The (11-20) surface of CoNi [P-6m2] (4.9 Å film) was studied in DFT-PBEsol, where its work function Φ equals 4.57 eV. WZnAl2 [I-4m2] was studied in DFT-PBEsol, where its formation energy per atom equals -0.09 eV atom⁻¹. A neutral N vacancy (site 3 of 8) in In3GaN4 [Cm] (32-atom cell, from the pure elements) was studied in PET-OMat-S (machine-learned potential), where its ΔEf equals 1.24 eV. Within r²SCAN+rVV10, a selenium-on-oxygen substitution (Se_{O}) (4-fold site) in tetragonal La2MoO6 [I4_1/acd, no. 142] (1 out of 24) is found to have a ΔE_sub of 5.24 eV. Bi2Se3O10 [C2/c] was studied in PBEsol0, where its theoretical widest band gap in the vicinity of the Fermi level equals 5.850 eV and its theoretical occupied-unoccupied gap equals 5.850 eV. A neutral Sb-on-In antisite (site 5 of 6) in In6AlAs2Sb5 [Cm] (42-atom cell) was studied in DFT-r2SCAN (remark: doubtful), where its total spin moment ms of the cell equals 0.216 μ_B and its maximum local spin moment equals 0.034 μ_B. orthorhombic CsK2Au2 [Cmc2_1, no. 36] was studied in HSE12s, where its DOS near EF (about ±0.2 eV) equals 0.468 states/eV per atom. Within DFT-r2SCAN, monoclinic Zn4SeTeS2 [Cm, no. 8] is found to have a bulk elastic modulus of 66 GPa.